Calculated properties

H_fcc/Ru(0001) at θ_H = 1, surface Ru atom (bonded to 2 H and 9 Ru, and to Sn of the adsorbate; 0.1 Å above the adsorbate-free surface's top heavy atom) beside reacted Sn(NMe2)4 (split into C6H18N3Sn (on Ru) and C2H7N (with H from the slab, with no bond to the surface)), coverage 0.99 per nm² by r²SCAN+rVV10 (remark: other products may be lower) -> shortest Ru–H bond length 1.80 angstrom, max. Ru-H bond distance 1.82 angstrom, shortest Ru–Ru bond length 2.64 angstrom, maximum Ru–Ru bond length 2.77 angstrom, distance from surface Ru to the bonded Sn atom of the adsorbate 2.73 angstrom